Formula  Space group  System  Method  Change of the net moment by a vacancy [μB]
InSbSe  C2/m  neutral vacancy on the Se sublattice (V_Se)  r²SCAN+rVV10  0.00
Ca3MgFe2(CO3)6  P-1  neutral vacancy on the Fe sublattice (V_Fe)  r²SCAN+U  4
HgCdTeS  Pmc21  neutral vacancy on the Cd sublattice (V_Cd)  r²SCAN+rVV10  0.00
AgMg2GaTe4  I-42m  neutral Ag vacancy  r²SCAN+rVV10  0.00